InGa3Al2N6 (C222)
functional: r2SCAN
longitudinal speed of sound in a polycrystal: 7.758 km/s
transverse speed of sound in a polycrystal: 4.356 km/s
elastic Debye temperature: 635.6 K

fcc Cu
functional: EAM (force field)
longitudinal speed of sound in a polycrystal: 4.753 km/s
transverse speed of sound in a polycrystal: 2.317 km/s
elastic Debye temperature: 340.3 K
experiment: longitudinal speed of sound 5.01 km/s (298 K), transverse speed of sound 2270 m/s, or 2.27 km/s (298 K, rolled), Debye temperature 315 K (3-layer polytype, calorimetric, Debye curve matched to heat capacity at half of 3R)

FeIrZn4 (C2/m)
functional: PBEsol
longitudinal speed of sound in a polycrystal: 4.850 km/s
transverse speed of sound in a polycrystal: 2.520 km/s
elastic Debye temperature: 356.7 K

In4AlP3SbAs (Cc), P1 order with 100% unlike pairs
functional: PET-MAD-S 1.6 (machine-learned potential)
longitudinal speed of sound in a polycrystal: 4.531 km/s
transverse speed of sound in a polycrystal: 2.460 km/s
elastic Debye temperature: 273.2 K

HfWMn4 (F-43m)
functional: SevenNet-l3i5 (machine-learned potential)
longitudinal speed of sound in a polycrystal: 4.749 km/s
transverse speed of sound in a polycrystal: 1.620 km/s
elastic Debye temperature: 230.8 K

TaPd (R-3m)
functional: HISS
longitudinal speed of sound in a polycrystal: 4.358 km/s
transverse speed of sound in a polycrystal: 1.884 km/s
elastic Debye temperature: 249.9 K

VMnFeIn (F-43m)
functional: MACE-MPA-0 (machine-learned potential)
longitudinal speed of sound in a polycrystal: 4.958 km/s
transverse speed of sound in a polycrystal: 2.643 km/s
elastic Debye temperature: 361.9 K

In4PAsSb2 (Aem2)
functional: PET-OMAD-S (machine-learned potential)
longitudinal speed of sound in a polycrystal: 3.741 km/s
transverse speed of sound in a polycrystal: 1.980 km/s
elastic Debye temperature: 211.1 K

AlSb (Cmcm)
functional: PBEsol
longitudinal speed of sound in a polycrystal: 4.254 km/s
transverse speed of sound in a polycrystal: 2.363 km/s
elastic Debye temperature: 275.9 K
experiment: AlSb (F-43m): longitudinal speed of sound 4.85 km/s (298 K), transverse speed of sound 2.84 km/s; AlSb (zincblende, F-43m): Debye temperature 292 K (300 K)

KNaMnH6 (P4/nmm)
functional: PBEsol
longitudinal speed of sound in a polycrystal: 4.275 km/s
transverse speed of sound in a polycrystal: 2.404 km/s
elastic Debye temperature: 343.9 K

Co2Ag (I4/mmm)
functional: r2SCAN
remark: doubtful: it relaxed to a cell whose proportions differ from the given one's by over 8%
longitudinal speed of sound in a polycrystal: 4.718 km/s
transverse speed of sound in a polycrystal: 2.310 km/s
elastic Debye temperature: 326.6 K

Rb2SiH6 (Fm-3m)
functional: PET-MAD-S 1.6 (machine-learned potential)
longitudinal speed of sound in a polycrystal: 3.281 km/s
transverse speed of sound in a polycrystal: 1.602 km/s
elastic Debye temperature: 218.0 K

Co2NiSn (P4/mmm)
functional: PBEsol
longitudinal speed of sound in a polycrystal: 5.581 km/s
transverse speed of sound in a polycrystal: 2.919 km/s
elastic Debye temperature: 419.9 K

CoAg7 (Fm-3m)
functional: PET-OMat-S (machine-learned potential)
remark: not the ground state
longitudinal speed of sound in a polycrystal: 3.527 km/s
transverse speed of sound in a polycrystal: 1.570 km/s
elastic Debye temperature: 204.9 K

MgVSe2 (C2/m)
functional: r2SCAN
longitudinal speed of sound in a polycrystal: 5.275 km/s
transverse speed of sound in a polycrystal: 3.096 km/s
elastic Debye temperature: 378.8 K

TaRhCo4 (F-43m)
functional: r2SCAN
remark: doubtful
longitudinal speed of sound in a polycrystal: 5.434 km/s
transverse speed of sound in a polycrystal: 2.687 km/s
elastic Debye temperature: 388.9 K

MnTiF6 (Fm-3m)
functional: MACE-MPA-0 (machine-learned potential)
longitudinal speed of sound in a polycrystal: 6.709 km/s
transverse speed of sound in a polycrystal: 3.099 km/s
elastic Debye temperature: 409.6 K

Co2Pd2Pt (I4mm)
functional: PBEsol
longitudinal speed of sound in a polycrystal: 5.168 km/s
transverse speed of sound in a polycrystal: 2.662 km/s
elastic Debye temperature: 376.2 K

TaMnGa (I4mm)
functional: PBEsol
longitudinal speed of sound in a polycrystal: 4.405 km/s
transverse speed of sound in a polycrystal: 2.005 km/s
elastic Debye temperature: 278.9 K

TiBi (P213), using the ZrBi cell parameters
functional: PET-OMAD-S (machine-learned potential)
longitudinal speed of sound in a polycrystal: 2.865 km/s
transverse speed of sound in a polycrystal: 1.309 km/s
elastic Debye temperature: 152.8 K

quadruple perovskite YV4Cu3O12
functional: PBEsol
remark: doubtful
longitudinal speed of sound in a polycrystal: 8.252 km/s
transverse speed of sound in a polycrystal: 4.474 km/s
elastic Debye temperature: 702.1 K

Ti6Ga2O (Fm-3m)
functional: r2SCAN
longitudinal speed of sound in a polycrystal: 6.399 km/s
transverse speed of sound in a polycrystal: 3.305 km/s
elastic Debye temperature: 449.0 K

MnPd3Ni4 (I4/mmm)
functional: r2SCAN
longitudinal speed of sound in a polycrystal: 5.410 km/s
transverse speed of sound in a polycrystal: 2.853 km/s
elastic Debye temperature: 406.8 K

Ir7Sn (Fm-3m)
functional: PET-OMat-S (machine-learned potential)
longitudinal speed of sound in a polycrystal: 5.075 km/s
transverse speed of sound in a polycrystal: 2.843 km/s
elastic Debye temperature: 381.1 K

IrIn2 (Fm-3m)
functional: MACE-MPA-0 (machine-learned potential)
longitudinal speed of sound in a polycrystal: 3.397 km/s
transverse speed of sound in a polycrystal: 1.409 km/s
elastic Debye temperature: 169.7 K

Cr2Pd2AgAu3 (Fmmm)
functional: r2SCAN
longitudinal speed of sound in a polycrystal: 3.949 km/s
transverse speed of sound in a polycrystal: 1.889 km/s
elastic Debye temperature: 250.1 K

FePtNi14 (Amm2)
functional: PBEsol
longitudinal speed of sound in a polycrystal: 5.956 km/s
transverse speed of sound in a polycrystal: 3.132 km/s
elastic Debye temperature: 471.8 K

Pt2CuAl (Pmmm)
functional: HSE06
longitudinal speed of sound in a polycrystal: 4.649 km/s
transverse speed of sound in a polycrystal: 2.346 km/s
elastic Debye temperature: 326.8 K

Be3HgTe4 (P-43m)
functional: SevenNet-0 (machine-learned potential)
longitudinal speed of sound in a polycrystal: 3.546 km/s
transverse speed of sound in a polycrystal: 1.732 km/s
elastic Debye temperature: 196.7 K

NaPb4Ta3O12 (Im-3m)
functional: MACE-MPA-0 (machine-learned potential)
longitudinal speed of sound in a polycrystal: 4.862 km/s
transverse speed of sound in a polycrystal: 2.626 km/s
elastic Debye temperature: 361.0 K

ZrCuAl (Imma)
functional: HISS
longitudinal speed of sound in a polycrystal: 6.181 km/s
transverse speed of sound in a polycrystal: 3.680 km/s
elastic Debye temperature: 477.6 K

MgNi2Al (Fm-3m)
functional: PBEsol
longitudinal speed of sound in a polycrystal: 6.125 km/s
transverse speed of sound in a polycrystal: 3.182 km/s
elastic Debye temperature: 456.8 K